DFT results

## hydroxylated α-Al2O3(0001), with 15.3 bridging OH per nm², N atom (in C3H8HfN; bonded to 2 C and Hf) of the adsorbed product of the step O-H* + (O)2Hf(NEtMe)2* → (O)3Hf(NEtMe)* + HNEtMe (earlier: Hf(NEtMe)4 binds at O-H and loses NEtMe as HNEtMe, then the grafted group loses NEtMe as HNEtMe to another O-H), coverage 0.73 per nm²
r²SCAN+rVV10 results
remark: the product may have lower forms
internuclear distance of the nitrogen-carbon bond: 1.45 Å
internuclear distance of the nitrogen-hafnium bond: 2.06 Å
vertical distance above the highest heavy atom of the adsorbate-free surface: 2.9 Å

## 4H-SiC [#186], defect pair of N in an interstitial position and N in an interstitial position, 4H polytype, charge state -2, point group Cs
PBEsol at r²SCAN's lattice results
remark: further local modes may be missing
shortest N–C bond length at the defect: 1.432 Å
2nd shortest N–C bond length at the defect: 1.428 Å

## hydroxylated m-HfO2(-111) slab with 2.3 singly coordinated and 2.3 bridge-bonded OH groups per nm² of surface, N atom (in C8H25N4Sn; bonded to 2 C and Sn, and to Hf of the surface; one of 2 alike) of reacted Sn(NMe2)4 (turned into C8H25N4Sn (with H from the slab, on Hf and O)), adsorption density 0.76 nm⁻²
r²SCAN+rVV10 results
remark: other products may be lower
internuclear distance of the nitrogen-carbon bond: 1.48 Å
internuclear distance of the nitrogen-tin bond: 2.24 Å
adsorbate–substrate bond distance d(N–Hf): 2.41 Å
vertical distance above the highest heavy atom of the adsorbate-free surface: 0.9 Å

## bare (0001)-oriented ruthenium surface, N atom (bonded to 3 C, and to Ru of the surface; one of 2 alike) of intact adsorbed 1,3-dimethylimidazol-2-ylidene, adsorption density 0.99 nm⁻²
r²SCAN+rVV10 results
internuclear distance of the nitrogen-carbon bond: 1.46 Å
adsorbate–substrate bond distance d(N–Ru): 2.07 Å
vertical distance above the highest heavy atom of the adsorbate-free surface: 2.0 Å